Within harmonic transition-state theory on r2SCAN+rVV10//rev-vdW-DF2, the reaction AlH(CH3)2* → Al(CH3)2* + H* on Al-terminated Al3Ti(110) precovered with 3.6 N(CH3)2 per nm² (1.4 nm² cell) (remark: the same calculation in rev-vdW-DF2 missed its lab check on clean surfaces' barriers; the layer rearranges into a higher form than its reference, and a lower one may exist; an adsorbed state may be short-lived; it may split as it lands; only an estimate, as no saddle converged) is found to have a log10(k$_{f}$/s⁻¹) at 200 °C of 12.5, a log10(k$_{f}$/s⁻¹) at 300 °C of 12.4 and a log10(k$_{f}$/s⁻¹) at 400 °C of 12.4.
the reaction PtCl2(CO)2* → PtCl(CO)2* + Cl* on Si-terminated PtSi(011) (axes b < a < c) precovered with 5.7 Cl per nm² (cell cross-section 1.58 nm^2) was studied in harmonic transition-state theory on optB88-vdW//rev-vdW-DF2 (remark: the same calculation in rev-vdW-DF2 missed its lab check on clean surfaces' barriers; the saddle has no imaginary mode on a rigid slab; the surface itself rearranges; the saddle is mainly another motion than the bond's breaking; may be too fast, as any rise to the separated fragments isn't counted), where its log10(k$_{f}$/s⁻¹) at 200 °C equals -4.3, its log10(k$_{f}$/s⁻¹) at 300 °C equals -1.7, its log10(k$_{f}$/s⁻¹) at 400 °C equals 0.2 and its decadic logarithm of the reactive sticking coefficient at 300 °C in the absence of blocking by the layer equals -13.9.